First-principles data

V_O in amorphous In-Y-O (In:Y = 5:1 at. ratio) by DD-PBE0 (remark: a learned potential made the glass; not checked against measurements; some of its traps are shallow in r2SCAN, and may ionise in a larger cell; leaves out sites that trap nothing; at some sites another trap is over 1 eV lower) -> site-to-site variation (standard deviation) of the +2/0 defect level 0.44 eV, σ of ε(+2/0) over sites, after any downhill hop at each charge 0.59 eV, standard deviation among sites of the +2/0 charge transition level, both charge states confined to one site 0.54 eV
interstitial oxygen in amorphous indium gallium oxide (In:Ga = 1:5) by r²SCAN (remark: a learned potential made the glass; not checked against measurements, and a related check on crystals missed) -> site-to-site variation (standard deviation) of the 0/-2 defect level 0.19 eV
F-for-O substitution in amorphous In-Zn oxide with 1 In to every 3 Zn by DD-PBE0 (remark: a learned potential made the glass; not checked against measurements; some sites trap no further electrons; some of its traps are shallow in r2SCAN, and may ionise in a larger cell) -> site-to-site variation (standard deviation) of the +1/-1 defect level 0.38 eV
hydrogen-occupied oxygen vacancy (one H) in a-In-Ga-Mg-O, metal atomic ratio In:Ga:Mg = 1:1:1 by HSE (remark: a learned potential made the glass; not checked against measurements; the RPA puts such levels lower in energy; some of its traps are shallow in r2SCAN, and may ionise in a larger cell) -> site-to-site variation (standard deviation) of the +1/-1 defect level 0.29 eV, σ of ε(+1/-1) over sites, after any downhill hop at each charge 0.27 eV
interstitial H in amorphous In-Al-Zn-O with an In:Al:Zn atomic ratio of 3:1:2 by HSE06 (relaxed in HSE06) (remark: a learned potential made the glass; not checked against measurements; the RPA puts such levels lower in energy; some of its traps are shallow in r2SCAN, and may ionise in a larger cell) -> site-to-site variation (standard deviation) of the +1/-1 defect level 0.22 eV, σ of ε(+1/-1) over sites, after any downhill hop at each charge 0.19 eV
O vacancy holding one H in amorphous In-Si oxide (In:Si = 14:1) by DD-PBE0 (remark: a learned potential made the glass; not checked against measurements; some of its traps are shallow in r2SCAN, and may ionise in a larger cell; leaves out sites that trap nothing; at some sites another trap is over 1 eV lower) -> site-to-site variation (standard deviation) of the +1/-1 defect level 0.39 eV, σ of ε(+1/-1) over sites, after any downhill hop at each charge 0.45 eV
oxygen vacancy (V_O) in amorphous indium silicon zinc oxide with In:Si:Zn = 3:1:2 by HSE (remark: a learned potential made the glass; not checked against measurements; the RPA puts such levels lower in energy; leaves out sites that trap nothing; some of its traps are shallow in r2SCAN, and may ionise in a larger cell) -> site-to-site variation (standard deviation) of the +2/0 defect level 0.52 eV, σ of ε(+2/0) over sites, after any downhill hop at each charge 0.43 eV, standard deviation among sites of the +2/0 charge transition level, both charge states confined to one site 0.58 eV
hydrogen-occupied oxygen vacancy (one H) in a-In-Ga-Sn-O, metal atomic ratio In:Ga:Sn = 4:1:1 by HISS (remark: a learned potential made the glass; not checked against measurements; some of its traps are shallow in r2SCAN, and may ionise in a larger cell; leaves out sites that trap nothing; at some sites another trap is over 1 eV lower) -> site-to-site variation (standard deviation) of the +1/-1 defect level 0.30 eV, σ of ε(+1/-1) over sites, after any downhill hop at each charge 0.44 eV